First-principles data

Calculations on a free-standing (111) slab of polar orthorhombic (Pca21) ZrO2 with 2 cation layers (polar along c, unpassivated, lateral cell optimized, areas and face polarities as cut) with r2SCAN+rVV10 (remark: not checked against measurements; the film left that phase as it relaxed, and what it became depends on the search) yield a mean cation–O bond length for 3-coordinate O on the positively polarized surface of 2.15 angstrom, a mean net Bader charge of O coordinated to 3 metal atoms at the positive polar face of -1.34 e, a mean cation–O bond length for 4-coordinate O on the positively polarized surface of 2.20 angstrom and a mean net Bader charge of O coordinated to 4 metal atoms at the positive polar face of -1.34 e.

With r2SCAN+rVV10, we obtain for a free-standing (101) slab of polar orthorhombic (Pca21) HfO2 with 8 cation layers (polar along c, each face carrying 5 H2O per 36 Å² surface cell) (remark: not checked against measurements; it may have no barrier to the lower form; only metastable) an avg. O bond length (O CN = 3, negative polar face) of 2.09 angstrom, an average Bader charge of O bonded to 3 cations at the negative polar face of -1.31 e, a ⟨d(M–OH)⟩ for OH bound to 1 cation on the P− face of 2.08 angstrom, a mean q_Bader of OH bound to 1 cation (P− surface) of -0.67 e, a ⟨d(M–OH)⟩ for μ_2-OH on the P− face of 2.14 angstrom and a mean Bader charge on OH bonded to 2 cations at the negative polar face of -0.68 e.

With r2SCAN+rVV10, we obtain for a free-standing (111) film of 5 cation layers cut from monoclinic (P21/c) Hf0.5Zr0.5O2 (Hf and Zr in alternate planes, with 4 × (O replaced by 2 F) on each face per 49 Å² cell) (remark: not checked against measurements) a mean d(M–O_3c) on the higher-E_vac face of 2.06 angstrom, a mean QTAIM charge of O coordinated by 3 cations at the surface with the higher vacuum level of -1.27 e, a mean d(M–O_4c) on the higher-E_vac face of 2.22 angstrom and a mean QTAIM charge of O coordinated by 4 cations at the surface with the higher vacuum level of -1.35 e.